Simulation summary

When a neutral Zn antisite on the Te site (Zn$_{\mathrm{Te}}$) (site 1 of 2) in ZnTe (space group P6$_3$mc) (32-atom cell, Te-rich) is calculated with DFT (PBE) (remark: doubtful: it includes the strain energy of another functional's geometry), the E$_f$ is 3.80 eV. When the neutral Al vacancy (V$_{\mathrm{Al}}$) (site 2 of 3) in InGa$_2$Al$_3$N$_6$ (space group P3m1) (36-atom cell, from the pure elements) is calculated with DFT (PBE), the E$_f$ is 8.29 eV. When the neutral Fe vacancy (V$_{\mathrm{Fe}}$) in FeAl$_6$ (space group Cmcm) (28-atom cell, Al-rich) is calculated with revTPSS (remark: doubtful: it includes the strain energy of another functional's geometry), the E$_f$ is 1.29 eV. We ran DFT (PBEsol) on the neutral O vacancy (V$_{\mathrm{O}}$) (next to 3 Mg and 1 Ti) in Mg$_4$ZrTiO$_8$ (space group C2/m) (28-atom cell, from the pure elements) and found that its E$_f$ is 6.34 eV. We ran PET-MAD-S 1.6 (machine-learned potential) on a neutral Cu interstitial in WMoSTe3 (space group P3m1) (24-atom cell, from the pure elements) (remark: doubtful: it includes the strain energy of another functional's geometry) and found that its E$_f$ is 1.20 eV. We ran DFT-LDA on the neutral Se vacancy (V$_{\mathrm{Se}}$) in ordered GaTe$_{0.5}$Se$_{0.5}$ (space group P-6m2) (32-atom cell, from the pure elements) (remark: doubtful: it includes the strain energy of another functional's geometry) and found that its E$_f$ is 3.21 eV. We ran DFT (r2SCAN) on the neutral As vacancy (V$_{\mathrm{As}}$) (site 4 of 6) in ordered ZrAs$_{1.5}$P$_{0.5}$ (space group Pm) (24-atom cell, from the pure elements) (remark: doubtful: it includes the strain energy of another functional's geometry) and found that its E$_f$ is 2.58 eV. When the neutral Zn vacancy (V$_{\mathrm{Zn}}$) (next to 3 S and 1 Se) in HgZnSSe (space group P3m1) (32-atom cell, from the pure elements) is calculated with DFT (PBE) (remark: doubtful: it includes the strain energy of another functional's geometry), the E$_f$ is 2.97 eV. We ran DFT (PBE) on the neutral Be vacancy (V$_{\mathrm{Be}}$) in BeGeCTe (space group I2$_1$2$_1$2$_1$) (under +3% of biaxial strain in the (010) plane (on the ordered crystal's own axes), 32-atom cell, from the pure elements) (remark: doubtful: it includes the strain energy of another functional's geometry) and found that its E$_f$ is 1.44 eV. When a neutral Zn antisite on the Cu site (Zn$_{\mathrm{Cu}}$) (site 2 of 2) in Cu$_6$ZnGe (space group P-6m2) (24-atom cell, from the pure elements) is calculated with DFT (PBEsol), the E$_f$ is 0.00 eV. When a neutral In self-interstitial (In$_{\mathrm{i}}$) in InP (32-atom cell, P-rich) is calculated with DFT (PBEsol), the E$_f$ is 3.95 eV. We ran MACE-MPA-0 (machine-learned potential) on a neutral Ga antisite on the Sb site (Ga$_{\mathrm{Sb}}$) (site 1 of 2) in Ga$_4$PAsSb$_2$ (space group P1) (32-atom cell, from the pure elements) and found that its E$_f$ is 0.63 eV. We ran PET-OMat-S (machine-learned potential) on the neutral Sn vacancy (V$_{\mathrm{Sn}}$) (site 4 of 4) in SnC (space group R3m) (32-atom cell, C-rich) and found that its E$_f$ is 5.84 eV. We ran PBE+D3(BJ) on a neutral S self-interstitial (S$_{\mathrm{i}}$) in ScNbS$_2$Se$_2$ (space group P3m1) (24-atom cell, from the pure elements) and found that its E$_f$ is -1.30 eV. When the neutral Al vacancy (V$_{\mathrm{Al}}$) (site 2 of 2) in Sc$_3$InAl$_2$N$_6$ (space group C2) (36-atom cell, from the pure elements) is calculated with DFT (r2SCAN), the E$_f$ is 8.14 eV. We ran vdW-DF-C09 on a neutral Mo-on-Te antisite in TaMoSe2Te2 (space group P-6m2) (24-atom cell, from the pure elements) (remark: doubtful: it includes the strain energy of another functional's geometry) and found that its E$_f$ is 2.19 eV. When a neutral Nb antisite on the Se site (Nb$_{\mathrm{Se}}$) in Nb$_5$Se$_4$ (space group I4/m) (27-atom cell, Nb-rich) is calculated with DFT (PBEsol), the E$_f$ is 1.80 eV. We ran DFT (r2SCAN) on the neutral Ga vacancy (V$_{\mathrm{Ga}}$) (next to 2 As and 2 P) in Ga$_2$Al$_3$P$_3$As$_2$ (space group Cm) (30-atom cell, from the pure elements) (remark: doubtful: it includes the strain energy of another functional's geometry) and found that its E$_f$ is 4.58 eV. We ran SevenNet-0 (machine-learned potential) on a neutral B antisite on the P site (B$_{\mathrm{P}}$) in wurtzite BP (36-atom cell, B-rich) and found that its E$_f$ is 1.01 eV. We ran MACE-MPA-0 (machine-learned potential) on a neutral Ru-on-Y antisite in YRu3B2 (space group P6/mmm) (36-atom cell, from the pure elements) and found that its E$_f$ is 3.46 eV. We ran DFT (PBEsol) on the neutral Si vacancy (V$_{\mathrm{Si}}$) (site 1 of 3) in ordered Ge$_{1.5}$Si$_{1.5}$N$_4$ (space group Pm) (28-atom cell, from the pure elements) and found that its E$_f$ is 11.73 eV. We ran DFT (PBE) on a neutral O vacancy in α-LiAlO2 (space group R-3m) (under -0.75% of biaxial strain in the (0001) plane ({111} on the underlying cubic axes), 28-atom cell, from the pure elements) (remark: doubtful: it includes the strain energy of another functional's geometry) and found that its E$_f$ is 6.56 eV. We ran PET-OMAD-S (machine-learned potential) on the neutral Sn vacancy (V$_{\mathrm{Sn}}$) in PbSnSeTe (space group R3m) (28-atom cell, from the pure elements) and found that its E$_f$ is 0.92 eV. We ran DFT (r2SCAN) on a neutral Si antisite on the C site (Si$_{\mathrm{C}}$) in CSi$_7$ (space group P-4m2) (32-atom cell, C-rich) and found that its E$_f$ is -1.70 eV. When the neutral Mg vacancy (V$_{\mathrm{Mg}}$) in MgCl$_2$ (space group P4$_2$/mnm) (under -1% of biaxial strain in the (001) plane, 24-atom cell, Mg-rich) is calculated with PW91 (remark: doubtful: it includes the strain energy of another functional's geometry), the E$_f$ is 7.52 eV. When a neutral Se-on-Te antisite in WSeTe (space group P-6m2) (24-atom cell, from the pure elements) is calculated with PET-OMat-S+D3(BJ) (machine-learned potential), the E$_f$ is -0.75 eV. When a neutral Ga antisite on the As site (Ga$_{\mathrm{As}}$) (site 1 of 2) in Ga$_3$P$_2$As (space group Cm) (36-atom cell, from the pure elements) is calculated with PET-OMat-S (machine-learned potential), the E$_f$ is 2.06 eV. When neutral Cu in an interstitial position (Cu$_{\mathrm{i}}$) in TaMoSe$_4$ (space group P-6m2) (24-atom cell, from the pure elements) is calculated with PBE+D3(BJ), the E$_f$ is 0.43 eV. When a neutral Ge interstitial in TiGeSb (space group P4/nmm) (24-atom cell, from the pure elements) is calculated with DFT (PBEsol), the E$_f$ is 3.38 eV. When a neutral Sn vacancy (next to 6 Te) in Sn2GeSeTe2 (space group P3m1) (24-atom cell, from the pure elements) is calculated with rSCAN (remark: doubtful: it includes the strain energy of another functional's geometry), the E$_f$ is 0.66 eV. We ran MACE-MPA-0 (machine-learned potential) on a neutral Nb antisite on the Mo site (Nb$_{\mathrm{Mo}}$) (site 2 of 3) in NbMo$_3$S$_7$Se (space group P3m1) (36-atom cell, from the pure elements) (remark: doubtful: it includes the strain energy of another functional's geometry) and found that its E$_f$ is -0.39 eV. We ran WC on a neutral Te antisite on the Pb site (Te$_{\mathrm{Pb}}$) (site 5 of 6) in ordered PbSe$_{0.5}$Te$_{0.5}$ (space group P1) (24-atom cell, from the pure elements) (remark: doubtful: it includes the strain energy of another functional's geometry) and found that its E$_f$ is 1.74 eV.